Simulation summary

* gas-phase dissociative ionization e⁻ + Zr(OEt)3 → Zr(OEt)2 + OEt⁺ (rearranged) + 2 e⁻: B2GP-PLYP-D3(BJ)//ωB97X-D3(BJ) (remark: not checked against measurements; a ground state's spin is unsure) minimum energy thermochemically required for the reaction at 0 K 11.57 eV
* the gas-phase dissociative ionization e⁻ + HNMe2 → CH2NHMe + H⁺ + 2 e⁻, parent molecule: dimethylamine: CCSD(T)//ωB97X-D3(BJ) minimum energy thermochemically required for the reaction at 0 K 17.52 eV
* electron-induced dipolar dissociation of gaseous WCl3(NH2) into WCl3⁺ and NH2⁻: r2SCAN-D4//ωB97X-D3(BJ) (remark: not checked against measurements; a ground state's spin is unsure) minimum energy thermochemically required for the reaction at 0 K 11.11 eV
* Ir(O2CH)2⁻ formation through loss of neutral O2CH in DEA to gaseous Ir(O2CH)3: ωB97M-V//ωB97X-D3(BJ) (remark: not checked against measurements; a ground state's spin is unsure) minimum energy thermochemically required for the reaction at 0 K 1.96 eV